Simulation summary

- zinc-blende GaAs [F-43m], Ni on Ga's site, net spin 2 μB at charge -1 and 1 μB at charge -2: DD-r²SCAN (remark: such values missed their lab check) vertical photoionization energy (electron release from charge -2) 0.16 eV, vertical emission energy if radiative (hole capture at charge -2) 1.19 eV